FeMnS2 in No. 115, -1% equibiaxial strain in (001) / rev-vdW-DF2 (remark: not the ground state; doubtful) / density of states within about 0.2 eV of the Fermi level 0.710 states/eV per atom / mean Fermi velocity 1.617 10⁵ m/s / spin polarisation near the Fermi level -39.00 % / largest spin moment on one atom 2.447 μB / magnetocrystalline anisotropy (positive for an easy axis) -0.021 meV/atom / magnetocrystalline anisotropy per volume (positive for an easy axis) -0.197 MJ/m³
FeCrV2 in No. 225, [110]–[001] shear strain: +3% / r2SCAN+rVV10 / density of states within about 0.2 eV of the Fermi level 0.330 states/eV per atom / mean Fermi velocity 3.363 10⁵ m/s
Pd8Ge in No. 139 / HSE12 / density of states within about 0.2 eV of the Fermi level 0.606 states/eV per atom
CsCuBr3 (cesium tribromocuprate(II)) in No. 194 / r2SCAN / density of states within about 0.2 eV of the Fermi level 0.704 states/eV per atom / spin polarisation near the Fermi level -99.13 % / largest spin moment on one atom 0.486 μB
WFe5Si4 in No. 123 / r2SCAN+rVV10 / density of states within about 0.2 eV of the Fermi level 0.250 states/eV per atom
rock salt indium monophosphide in No. 225, under uniaxial strain of +2.4% in the [110] direction / PBEsol+SOC / density of states within about 0.2 eV of the Fermi level 0.549 states/eV per atom / mean Fermi velocity 7.228 10⁵ m/s
RuCo3La2Ge4 in No. 115 / PBEsol / density of states within about 0.2 eV of the Fermi level 0.680 states/eV per atom / spin polarisation near the Fermi level 19.53 % / shear modulus (Hill average) 64.69 GPa / Young's modulus (Hill average) 165.0 GPa / elastic constant C11 210.1 GPa / elastic constant C12 78.98 GPa
Ga5N4Sb in No. 160, -0.5% equibiaxial strain in (0001) / rev-vdW-DF2 / density of states within about 0.2 eV of the Fermi level 0.133 states/eV per atom / energy relative to the unstrained cell 0.758 meV/atom / mean in-plane stress, positive in tension -1.581 GPa
Co2Ru4NbMo in No. 25 / r2SCAN / density of states within about 0.2 eV of the Fermi level 0.888 states/eV per atom
CoCaSb2 in No. 129, under 4 GPa / PBEsol / density of states within about 0.2 eV of the Fermi level 0.541 states/eV per atom / spin polarisation near the Fermi level 11.34 % / largest spin moment on one atom 0.553 μB / orbital moment of the most magnetic element 0.039 μB
Ir2Mo in No. 191 / WC / density of states within about 0.2 eV of the Fermi level 0.949 states/eV per atom / mean Fermi velocity 5.203 10⁵ m/s
GaCr6Ge in No. 200, +2.4% (001) biaxial strain, out-of-plane dimension fixed / r2SCAN-L / density of states within about 0.2 eV of the Fermi level 0.825 states/eV per atom
ordered Ge1.5Si1.5C2 in No. 160, under 2 GPa / r2SCAN / density of states within about 0.2 eV of the Fermi level 0.197 states/eV per atom
In3Pt4Y2 in No. 164 / LDA (VWN) / density of states within about 0.2 eV of the Fermi level 0.473 states/eV per atom
Ba2AgTl4Al3 in P-4m2 / LDA / density of states within about 0.2 eV of the Fermi level 0.384 states/eV per atom
Sn3Si6C in No. 44, +1% equibiaxial strain in (001) / mBEEF (remark: doubtful: the k-mesh, or the interpolation on it, may be too coarse) / density of states within about 0.2 eV of the Fermi level 0.136 states/eV per atom
Nb5In2Sn in I4/mmm / PBEsol / density of states within about 0.2 eV of the Fermi level 0.526 states/eV per atom
VHfO4 in No. 119 / r2SCAN / density of states within about 0.2 eV of the Fermi level 0.568 states/eV per atom / spin polarisation near the Fermi level 100 % / largest spin moment on one atom 1.084 μB
Hf2CS MAX phase, -3% equibiaxial strain in (0001) / WC / density of states within about 0.2 eV of the Fermi level 0.155 states/eV per atom
TiPtSe4 in P2/m, on the lattice of TiPtS4 / vdW-DF-C09 / density of states within about 0.2 eV of the Fermi level 0.288 states/eV per atom
IrMoTaSc in No. 216 / MS-B86bl / density of states within about 0.2 eV of the Fermi level 0.985 states/eV per atom / mean Fermi velocity 3.252 10⁵ m/s
In3P2Sb in No. 139 / r2SCAN / density of states within about 0.2 eV of the Fermi level 0.494 states/eV per atom
PdBaSiGe2 in No. 107, +2.25% (001) biaxial strain, out-of-plane dimension fixed / LDA / density of states within about 0.2 eV of the Fermi level 0.403 states/eV per atom
AlPd4 in No. 87, keeping the Ni4Al lattice / AM05 / density of states within about 0.2 eV of the Fermi level 0.475 states/eV per atom